r²SCAN gives Ni8Zn3GeSi12 in P1 a bulk modulus B0 of 160 GPa.

r²SCAN gives monoclinic Cd31CmPTe23S8 in No. 8 a bulk modulus B0 of 43 GPa.

r²SCAN predicts that Ti2MnFe in Fm-3m (no spin) has a bulk modulus B0 of 200 GPa.

r²SCAN gives orthorhombic Ru2LuHo2Si3 in No. 63 a bulk modulus B0 of 120 GPa.

r²SCAN gives orthorhombic NpNaO3 in No. 62 a bulk modulus B0 of 86 GPa.

r²SCAN gives orthorhombic ordered Mg0.5Zn0.5Al2As2Te in No. 26 a bulk modulus B0 of 62 GPa.

r2SCAN+rVV10 gives TiZnAl17As19 in P1 a bulk modulus B0 of 77 GPa.

r2SCAN+rVV10 gives monoclinic Y4C7 in No. 14 a bulk modulus B0 of 124 GPa.

r²SCAN predicts that SrLa7Zr6N14 in R-3 has a bulk modulus B0 of 172 GPa.

r2SCAN+U+rVV10 predicts that orthorhombic In2Cu2O5 in No. 33 has a bulk modulus B0 of 147 GPa.

r2SCAN+U gives triclinic Ni3Si4O12 in No. 2 a bulk modulus B0 of 43 GPa.

r2SCAN+U gives monoclinic V6CdPbTl4O24 in No. 12 a bulk modulus B0 of 71 GPa.

r2SCAN+rVV10 gives triclinic Ga2Pd19Te30Br6 in No. 2 a bulk modulus B0 of 41 GPa.

r2SCAN+rVV10 predicts that MgAgAs-type NiErSb has a bulk modulus B0 of 107 GPa.

r²SCAN predicts that Sr9Lu3ScGa2O18 in P-3 has a bulk modulus B0 of 113 GPa.

r2SCAN+rVV10 gives orthorhombic In24GeBi22Te in No. 25 a bulk modulus B0 of 36 GPa.